optB88-vdW//rev-vdW-DF2 run on Ti(CH3)Cl3(a) → Ti(CH3)Cl2(a) + Cl(a) on Si-terminated C54-TiSi2(111) with 8.8 atoms/nm² of predeposited Si, in-plane cell area 1.36 nm² (remark: the same calculation in rev-vdW-DF2 missed its lab check on clean surfaces' barriers) finished: activation energy (Ea) relative to the adsorbed reactant state = 0.43 eV, ETS − E(gas-phase reactant) = -0.18 eV, transition-state destabilisation relative to the clean surface, both energies referenced to the gas (positive = less stable) = 0.16 eV
r2SCAN on HSE06 geometries run on α-alumina, vanadium-for-Al substitution, charge -1, spin 3/2, about C3 symmetry, nucleus: Al with 6 O at 1.86 to 1.99 Å, 3.51 Å from the atom with the most spin, mean of 3 alike (remark: the isotropic part lacks core polarization) finished: ²⁷Al isotropic hyperfine coupling constant = 4.64 MHz, ²⁷Al anisotropic hyperfine constant b (A∥ = a + 2b) = 0.62 MHz
DFT-HSE06 run on Cl on O's site in amorphous InGaZnO4 (cooled at 3 K/ps), at an O site originally bonded to Zn at 2.02 Å, In at 2.07 Å, Zn at 2.10 Å, In at 2.12 Å (remark: a learned potential made the glass; not checked against measurements; one site in one model; includes a lasting rearrangement of the glass) finished: Fermi level, counted upwards from the conduction band minimum, at which the ion takes two electrons and parts into a neutral O vacancy and a distant ion (charge +1) = 0.36 eV
DFT-HSE06 run on near-interface In vacancy at Al2O3 on In-terminated InP(001), IF 1, upper cation-terminated (001) InP face against Al2O3, depth 0.2 Å in InP, NN: 3 O, 2 P (remark: one site in one model) finished: net spin polarization N↑ − N↓ in charge state -3 = 0.00 μ_B, shortest O-O distance across the vacancy in charge state -3 = 2.93 Å
rev-vdW-DF2 run on (101)-oriented alpha-cristobalite SiO2 with 4.9 Q3 Si-OH surface sites per nm², band of the O-H stretch of weakly hydrogen-bonded OH bonded to Ru and Si (one mode per cell) at the reacting site after the step Ru(chd)(CO)3 → Ru(chd)(CO)2* + CO (chd = 1,3-cyclohexadiene), in-plane cell area of 1.6 nm² (remark: the product may have lower forms) finished: ⟨d⟩ of the stretching bonds = 0.982 Å
DFT-r2SCAN run on substitutional As at the Si dangling-bond position (2 Si + 1 O back bonds) near HfO2/Si(001), 0.6 Å from the bottom HfO2/Si(001) interface (interface 2), on the Si side (remark: one site in one model; not checked against measurements) finished: passivation reaction energy (negative if exothermic) exchanging atoms with grey As and Si (Fermi level at mid-gap of Si) = -0.05 eV
DFT-r2SCAN run on iridium monosilicide (Pnma), migration of the Li interstitial, cell setting with b < a < c (remark: not checked against measurements) finished: diffusion barrier along [010] = 1.47 eV, in-plane migration barrier, (100) plane = 1.60 eV, migration barrier in all three dimensions = 2.20 eV, highest saddle-point energy along the Li diffusion path relative to bulk Li = 1.95 eV
RPBE run on Y at the Σ7 (321)[-111] symmetric tilt grain boundary in bcc Mo, one solute atom per 0.93 nm² (remark: only its sign in r2SCAN was checked against measurements) finished: Rice-Wang embrittlement energy per solute atom, signed negative for embrittlers and positive for cohesion enhancers, solute not redistributed after cleavage = -0.72 eV
r2SCAN + T-matrix and Boltzmann transport run on 4H-SiC (P63mc), Cl on C's site, 4H polytype, hexagonal (h) C site, charge -1, no free-carrier scattering, 1e20 defects/cm³, 300 K, relaxation-time approximation (remark: this method missed its lab check on dopants that give free carriers; the defect's scattering is probably a little low) finished: phonon frequency at 50% thermal conductivity accumulation = 2.6 THz, phonon mean free path Λ corresponding to a normalized cumulative thermal conductivity of 50% = 1700 nm
DFT (LDA) run on ZrO2 (polar orthorhombic Pca2₁) doped with Y on 12.5% of the cation sublattice and charge-balanced by vacancies on 3.12% of O sites, (001) film, in-plane biaxial strain +2%, a single quasi-random Zr28Y4O62 configuration, best (lowest) unconstrained path found for reversing P in 32 f.u. (remark: not checked against measurements; a more distorted form of the stress-free polar phase is lower) finished: polarization reversal barrier = 19.7 meV per formula unit
DD-r2SCAN run on tetragonal germanium dioxide, F–Al defect pair (F_{O}–Al_{Ge}), most stable geometry for each charge state (remark: not checked against measurements) finished: minimum principal component of the elastic dipole tensor for q = 0 (positive = expansive) = -2.8 eV, median of the three elastic dipole tensor eigenvalues for the defect with charge 0 (positive when the crystal tends to expand) = -0.3 eV, P1 in the 0 charge state (elastic dipole principal values ordered P1 ≥ P2 ≥ P3, positive for dilatation of the crystal) = 6.0 eV
HISS run on silicon interstitial close to the SiO2/Si3N4 interface, 2.4 Å into the amorphous Si3N4 from interface 1, bonded to 2 N + 1 O + 1 Si at charge +2, bonded to 2 N + 1 Si at charge -2, Fermi level at the VBM of amorphous Si3N4, against Si (remark: one site in one model; the defect moves or rebonds away from this site; not checked against measurements) finished: formation energy of the defect with charge q = 0 = 1.77 eV
rev-vdW-DF2 run on atomic F on the Si-terminated PtSi(011) surface, axes b < a < c, 1.3 F atoms/nm², most stable site finished: F vib. freq. (fixed host, min. of 3 modes) = 113 cm^-1, middle of the three vibrational frequencies of F (host atoms fixed) = 137 cm^-1, frozen-host frequency of the hardest of the three vibrational modes of the fluorine atom = 634 cm^-1
HSE06-D3(BJ)//r2SCAN+rVV10 run on YF3(010) with a single extra YF3 formula unit, reaction Y* + 3 F* + 2 HCl(g) → YFCl2(g) + 2 HF(g) at the added Y atom (originally bonded to 6 F), surface area of 1.66 nm² per cell (remark: r2SCAN+rVV10 missed its lab check on which materials etch) finished: ΔE_overall per atom removed = 3.26 eV
DFT-PBEsol run on clean Ru(0001), band of the antisymmetric C-H stretch of CH3 bonded to O (2 modes per cell) at the reacting site before the step OMe* → O* + CH3* (earlier: OMe is adsorbed alone), in-plane cell area of 1.0 nm² finished: ⟨d⟩ of the stretching bonds = 1.103 Å
ωB97M-V/SMD//B3LYP-D4 run on oxidation of the Si-Si bond of SiH(OH)-Si by peracetic acid with HF in water, on an edge of a ten-atom silicon cage capped with H as on a (100) face (cluster model), stepwise oxidation, alternative to the lowest path found, 3 added explicit waters, 1 M preassembled etchant (remark: this method missed its lab check) finished: Gibbs free energy barrier at 25 °C (largest rise from the reactants or any preceding minimum) = 84.8 kJ mol⁻¹